Br6 Ca2 Pb1, Cl_Br center (next to 1 Ca and 2 Pb) in a sheet, on 1 of 18 sublattice sites by DFT (r2SCAN) -> energy of substitution -0.31 eV
Al1 N2 Zr4 in Cmcm, Cl_N center, on 1 of 8 sublattice sites by DFT-LDA (remark: doubtful: it includes the strain energy of another functional's geometry) -> energy of substitution 2.81 eV
R-Nb2O5 in C2/m, Se substituting for O (next to 3 Nb), 1 in 30 by DFT-LDA (remark: doubtful: it includes the strain energy of another functional's geometry) -> energy of substitution 5.14 eV
Ba1 Mg1 O8 S2 in R-3, Nb_S center, on 1 of 8 sublattice sites by DFT (r2SCAN) -> energy of substitution -0.19 eV